DFT results

At the r2SCAN+rVV10 level, Cd4HgTe5 (No. 160) shows a lattice thermal conductivity κa at 300 K from r2SCAN BTE calculations of 1.46 W/m·K, a BTE-calculated b-direction phonon thermal conductivity κph at 300 K in r2SCAN of 1.46 W/m·K, a lattice thermal conductivity κL in the c direction at 300 K from the phonon BTE with the r2SCAN functional of 0.99 W/m·K, a phonon mean free path at which the normalized cumulative κL reaches 0.5 (BTE with r2SCAN, T = 300 K) of 22.1 nm, an isotropic average of the lattice thermal conductivity tensor at 300 K without isotopic disorder (phonon Boltzmann equation, r2SCAN meta-GGA) of 1.31 W/m·K and a proportion of heat-carrying phonon scattering due to four-phonon interactions in an r2SCAN BTE calculation at 300 K of 39.1 %. At the r2SCAN level, In2CaP2 (No. 194) shows a lattice thermal conductivity κa at 300 K from r2SCAN BTE calculations of 6.31 W/m·K, a BTE-calculated b-direction phonon thermal conductivity κph at 300 K in r2SCAN of 6.31 W/m·K, a lattice thermal conductivity κL in the c direction at 300 K from the phonon BTE with the r2SCAN functional of 5.43 W/m·K, a phonon mean free path at which the normalized cumulative κL reaches 0.5 (BTE with r2SCAN, T = 300 K) of 77.4 nm, an isotropic average of the lattice thermal conductivity tensor at 300 K without isotopic disorder (phonon Boltzmann equation, r2SCAN meta-GGA) of 6.04 W/m·K and a proportion of heat-carrying phonon scattering due to four-phonon interactions in an r2SCAN BTE calculation at 300 K of 5.1 %. At the r2SCAN+rVV10 level, Ca2PCl (No. 166) shows a lattice thermal conductivity κa at 300 K from r2SCAN BTE calculations of 3.22 W/m·K, a BTE-calculated b-direction phonon thermal conductivity κph at 300 K in r2SCAN of 3.22 W/m·K, a lattice thermal conductivity κL in the c direction at 300 K from the phonon BTE with the r2SCAN functional of 2.00 W/m·K, a phonon mean free path at which the normalized cumulative κL reaches 0.5 (BTE with r2SCAN, T = 300 K) of 7.7 nm, an isotropic average of the lattice thermal conductivity tensor at 300 K without isotopic disorder (phonon Boltzmann equation, r2SCAN meta-GGA) of 2.87 W/m·K and a proportion of heat-carrying phonon scattering due to four-phonon interactions in an r2SCAN BTE calculation at 300 K of 26.2 %. At the r2SCAN level, RuAs4 (C2/m) (remark: without scattering by electrons) shows a lattice thermal conductivity κa at 300 K from r2SCAN BTE calculations of 25.10 W/m·K, a BTE-calculated b-direction phonon thermal conductivity κph at 300 K in r2SCAN of 29.62 W/m·K, a lattice thermal conductivity κL in the c direction at 300 K from the phonon BTE with the r2SCAN functional of 19.24 W/m·K, an isotropic average of the lattice thermal conductivity tensor at 300 K without isotopic disorder (phonon Boltzmann equation, r2SCAN meta-GGA) of 25.34 W/m·K and a lattice thermal conductivity along the most conductive direction at 300 K (BTE, r2SCAN) of 29.62 W/m·K. At the r2SCAN level, Ca2NCl (No. 166) shows a lattice thermal conductivity κa at 300 K from r2SCAN BTE calculations of 9.01 W/m·K, a BTE-calculated b-direction phonon thermal conductivity κph at 300 K in r2SCAN of 9.01 W/m·K, a lattice thermal conductivity κL in the c direction at 300 K from the phonon BTE with the r2SCAN functional of 4.06 W/m·K, a phonon mean free path at which the normalized cumulative κL reaches 0.5 (BTE with r2SCAN, T = 300 K) of 14.3 nm, an isotropic average of the lattice thermal conductivity tensor at 300 K without isotopic disorder (phonon Boltzmann equation, r2SCAN meta-GGA) of 7.67 W/m·K and a proportion of heat-carrying phonon scattering due to four-phonon interactions in an r2SCAN BTE calculation at 300 K of 10.9 %. At the r2SCAN+rVV10 level, Zn2Hg2Te3Se (No. 5) shows a lattice thermal conductivity κa at 300 K from r2SCAN BTE calculations of 0.94 W/m·K, a BTE-calculated b-direction phonon thermal conductivity κph at 300 K in r2SCAN of 0.79 W/m·K, a lattice thermal conductivity κL in the c direction at 300 K from the phonon BTE with the r2SCAN functional of 0.99 W/m·K, a phonon mean free path at which the normalized cumulative κL reaches 0.5 (BTE with r2SCAN, T = 300 K) of 31.4 nm, an isotropic average of the lattice thermal conductivity tensor at 300 K without isotopic disorder (phonon Boltzmann equation, r2SCAN meta-GGA) of 0.90 W/m·K and a proportion of heat-carrying phonon scattering due to four-phonon interactions in an r2SCAN BTE calculation at 300 K of 26.6 %. According to r2SCAN, In10MgO16 (No. 160) has a lattice thermal conductivity κa at 300 K from r2SCAN BTE calculations of 7.92 W/m·K, a BTE-calculated b-direction phonon thermal conductivity κph at 300 K in r2SCAN of 7.92 W/m·K, a lattice thermal conductivity κL in the c direction at 300 K from the phonon BTE with the r2SCAN functional of 5.75 W/m·K, a phonon mean free path at which the normalized cumulative κL reaches 0.5 (BTE with r2SCAN, T = 300 K) of 85.6 nm, an isotropic average of the lattice thermal conductivity tensor at 300 K without isotopic disorder (phonon Boltzmann equation, r2SCAN meta-GGA) of 7.21 W/m·K and a proportion of heat-carrying phonon scattering due to four-phonon interactions in an r2SCAN BTE calculation at 300 K of 4.2 %. According to r2SCAN, MgZnS2 (P-4m2) has a lattice thermal conductivity κa at 300 K from r2SCAN BTE calculations of 18.92 W/m·K, a BTE-calculated b-direction phonon thermal conductivity κph at 300 K in r2SCAN of 18.92 W/m·K, a lattice thermal conductivity κL in the c direction at 300 K from the phonon BTE with the r2SCAN functional of 15.00 W/m·K, a phonon mean free path at which the normalized cumulative κL reaches 0.5 (BTE with r2SCAN, T = 300 K) of 96.1 nm, an isotropic average of the lattice thermal conductivity tensor at 300 K without isotopic disorder (phonon Boltzmann equation, r2SCAN meta-GGA) of 18.55 W/m·K and a proportion of heat-carrying phonon scattering due to four-phonon interactions in an r2SCAN BTE calculation at 300 K of 9.7 %.